| compound | symmetry | system | functional | remark | result |
|---|---|---|---|---|---|
| CuHg2GaTeSe2S | P1 | - | PET-OMat-S (machine-learned potential) | - | G<sub>VRH</sub> 18.76 GPa; Young's modulus E in the Hill approximation 49.77 GPa; maximum zone-centre vibrational frequency of the computational cell 270.4 cm-1; ΔH<sub>mix</sub> relative to CuHg<sub>2</sub>GaTe<sub>3</sub>S (Cm) and CuHg<sub>2</sub>GaSe<sub>3</sub>S (Cm) 7.532 meV atom⁻¹; Poisson's ratio ν<sub>H</sub> in the Hill approximation 0.327; polycrystalline longitudinal sound velocity 3.327 km s⁻¹ |
| AlHf<sub>2</sub>SiGe | Cm | - | HSE06 hybrid DFT | - | theoretical bandgap energy 0.00 eV |
| RbBa<sub>2</sub>TlI<sub>6</sub> (rubidium barium thallium iodide) | R3 | - | HSE06 hybrid DFT | - | theoretical lowest direct band-gap energy E<sub>dir</sub> 4.801 eV |
| ScCo<sub>3</sub>B (scandium cobalt boride) | Pm-3m | - | HISS | - | total magnetic moment per atom 1.01 μB/atom |
| Cs<sub>3</sub>LaY<sub>2</sub>S<sub>6</sub> (cesium lanthanum yttrium sulfide) | Cm | - | PET-OMat-S (machine-learned potential) | - | formation enthalpy -1.85 eV/atom |
| ScInN<sub>2</sub> (scandium indium nitride) | R-3m | - | DD-RSH-CAM | - | theoretical bandgap energy 3.15 eV |
| MgHg<sub>2</sub>Zn<sub>3</sub>S<sub>6</sub> (magnesium mercury zinc sulfide) | P3m1 | at p = 1 GPa | HSE06 hybrid DFT | - | average volume per atom 22.0 Å³/atom |
| SrGaTaO5 | C2/c | - | DFT (PBEsol) | - | theoretical lowest direct band-gap energy E<sub>dir</sub> 3.669 eV |
| Ru<sub>3</sub>Ir intermetallic | Pmm2 | - | PET-OMat-S (machine-learned potential) | - | formation enthalpy -0.04 eV/atom |
| MoRu<sub>2</sub>Ni<sub>2</sub> intermetallic | I4mm | [001]–[110] shear strain: +3% | PET-OMat-S (machine-learned potential) | without LO-TO splitting | highest optical phonon frequency at Γ 244 cm-1 |
| Al<sub>4</sub>SbP<sub>3</sub> | P2<sub>1</sub> | - | HSE06 hybrid DFT | - | theoretical lowest direct band-gap energy E<sub>dir</sub> 1.143 eV |
| Ti<sub>2</sub>W<sub>3</sub> intermetallic | R-3m | ε<sub>biax</sub> = +3% in the (0001) plane | DFT (PBEsol) | - | lowest zone-center optical phonon frequency (negative if imaginary) 137.6 cm-1 |
| alpha-Sn | - | -3% axial strain along [110] at fixed cross-section | r2SCAN meta-GGA | - | nearest-neighbor distance averaged over all atoms 2.807 Å; d<sub>min</sub>(Sn–first shell) 2.807 Å; largest Sn–ligand distance in the first coordination shell 2.825 Å |
| Zn<sub>2</sub>GaAl<sub>3</sub>O<sub>8</sub> (zinc gallium aluminum oxide) | R-3m | ε<sub>biax</sub> = -1.2% in the (0001) plane | DFT-LDA | - | theoretical bandgap energy 3.65 eV |
| Si3C | Imm2 | - | vdW-DF3-opt2 | - | N(E) within ~0.2 eV of E<sub>F</sub> 0.134 states/eV per atom |
| Ca<sub>2</sub>Si<sub>3</sub> (calcium silicide) | Immm | - | LDA (VWN) | - | N(E) within ~0.2 eV of E<sub>F</sub> 0.477 states/eV per atom |
| CrMoCo<sub>8</sub> intermetallic | P4/m | - | DFT (PBEsol) | doubtful | lowest zone-center optical phonon frequency (negative if imaginary) 159.9 cm-1 |
| TiSiC<sub>2</sub> | P6<sub>3</sub>mc | - | PET-OMAD-S+D3(BJ) (machine-learned potential) | - | G<sub>VRH</sub> 75.44 GPa; Young's modulus E in the Hill approximation 199.5 GPa; stiffness matrix element C11 326.6 GPa; stiffness matrix element C12 110.6 GPa; stiffness matrix element C13 129.2 GPa; stiffness matrix element C33 294.0 GPa |
| AuK<sub>4</sub>HCl<sub>2</sub> | P2/m | - | DFT (PBEsol) | - | formation enthalpy -1.03 eV/atom |
| NbRh<sub>2</sub>Al<sub>3</sub> intermetallic | P4/mmm | - | PET-OMat-S (machine-learned potential) | - | maximum zone-centre vibrational frequency of the computational cell 372.9 cm-1 |
| Ge<sub>2</sub>STe<sub>3</sub> | Cm | ε<sub>biax</sub> = +0.8% in the (001) plane | r²SCAN+D3(BJ) | doubtful: a label or description may not fit the structure that was computed | cell parameter a 11.64 Å; lattice parameter c 6.662 Å; calculated density 4.528 g cm⁻³; nearest-neighbor distance averaged over all atoms 2.426 Å; d<sub>min</sub>(Ge–first shell) 2.259 Å; largest Ge–ligand distance in the first coordination shell 2.259 Å |
| ZnCdGeSe<sub>4</sub> | I-4 | +2.4% [100] uniaxial strain | DFT (PBEsol) | doubtful | static relative permittivity 12.0 |
| Rb<sub>2</sub>CP<sub>2</sub> | C2/m | - | DFT (PBEsol) | doubtful | electron effective mass 1.26 m0 |
| CdZnSnSe<sub>4</sub> (cadmium zinc tin selenide) | I-4 | - | r²SCAN0 | - | theoretical bandgap energy 2.78 eV |